First-principles data

monolayer of WSe2, one impact of a neutral 25 eV Kr atom, incident along the normal, aimed at a point 0.1 Å from the highest W atom, on a line that passes 1.84 Å from Se at the top and 1.87 Å from Se at the top, slab at 0 K by r2SCAN molecular dynamics (remark: not checked against measurements; one trajectory, not a mean) -> kinetic energy of the reflected krypton atom 4.02 eV, E_f/E_i of the scattered Kr 16.1 %, exit angle of the scattered Kr from the surface normal 2 degrees, angular deflection of the scattered krypton from its initial direction 178 degrees